At the PBEsol level, the band of the Hf-O stretch of OH bonded to Hf (mixed with the Zr-O stretch of O bonded to Hf and Zr; one mode per cell) at the reacting site after the step Hf-O-H* + ZrCl4 → Hf-O-ZrCl3* + HCl (earlier: HfCl4 binds at O-H and loses Cl as HCl, then H2O replaces the grafted group's Cl with OH, releasing HCl (three times)) on α-cristobalite SiO2(101) with 4.9 single silanols per nm² (1.6 nm² cell) (remark: not checked against measurements; the product may have lower forms) shows an infrared intensity (per cell, field normal to the surface) of 7.7 km/mol. According to PBEsol, the band of the symmetric Sn-H stretch of SnH3 bonded to Ge (one mode per cell) at the reacting site after the step SnH4(g) → SnH3* + H* (at the two atoms of one dimer (bare Ge and bare Ge)) on (001) face of silicon (2×1 structure, rest of the surface covered with H) (2.4 nm² cell) (remark: not checked against measurements; the product may have lower forms) has an infrared intensity (per cell, field normal to the surface) of 40 km/mol.